compound; space group; theory; result; measured
Ba₃Fe₂O₉Te; P3̄m1; r2SCAN+U; crystallographic density Dx 6.60 g/cm3; -
CsOH; Cmc21; r2SCAN+rVV10; "crystallographic density Dx 4.66 g/cm3; formation energy ΔEcp relative to the most competing phases -172 meV per atom; energy of cohesion 3.45 eV per atom"; -
NiZrWO₆ (nickel zirconium tungsten oxide); P312; r2SCAN+U; crystallographic density Dx 6.86 g/cm3; -
LiTl₂VO₄ (lithium thallium vanadium oxide); I4̄; DFT-r2SCAN; "crystallographic density Dx 6.94 g/cm3; formation energy ΔEcp relative to the most competing phases 46 meV per atom; energy of cohesion 4.65 eV per atom"; -
B₉Ga₄N₉Se₄; P3m1; r2SCAN+rVV10; "crystallographic density Dx 3.73 g/cm3; formation energy ΔEcp relative to the most competing phases 6 meV per atom; energy of cohesion 5.90 eV per atom"; -
Na₃CoO₄ (sodium cobalt oxide); I4̄2m; DFT-PBE; "crystallographic density Dx 2.64 g/cm3; formation energy ΔEcp relative to the most competing phases 20 meV per atom; energy of cohesion 3.82 eV per atom"; -
CaFeNO; C2; DFT-r2SCAN; "crystallographic density Dx 3.99 g/cm3; energy of cohesion 5.02 eV per atom"; -
La2Cu9Al8; R-3m; DFT-PBE; "crystallographic density Dx 5.92 g/cm3; formation energy ΔEcp relative to the most competing phases 4 meV per atom; energy of cohesion 3.91 eV per atom; density of states at the Fermi level 0.34 per eV per atom"; -
SiPN3; Cc; r2SCAN+rVV10; "crystallographic density Dx 3.02 g/cm3; formation energy ΔEcp relative to the most competing phases 6 meV per atom; energy of cohesion 5.42 eV per atom"; -
ClIrTe; Pnma; r2SCAN+D4; crystallographic density Dx 8.55 g/cm3; -
FeCl2F; Immm; r2SCAN+rVV10; "crystallographic density Dx 3.14 g/cm3; energy of cohesion 3.75 eV per atom"; -
NaAlH4; I41/a; DFT-r2SCAN; "crystallographic density Dx 1.32 g/cm3; formation energy ΔEcp relative to the most competing phases -14 meV per atom; energy of cohesion 2.54 eV per atom"; density 1.28 g/cm³ (tetragonal)